crystal, symmetry, theory, remark, energy relative to the P4/mbm structure [meV/atom]
cubic perovskite LaFeO3, -, PBEsol, doubtful, 5.180
WSe3, "P-421m, tetragonal", LDA, doubtful: it includes the strain energy of another functional's geometry, 84.05